Simulation summary

* Al<sub>2</sub>Ag<sub>3</sub>Cu<sub>3</sub>Ni<sub>2</sub> [Pm]: MS-B86bl (remark: doubtful: it includes the strain energy of another functional's geometry) formation energy referenced to the R3m phases of NiCu<sub>3</sub>Al and NiAg<sub>3</sub>Al 27.32 meV/atom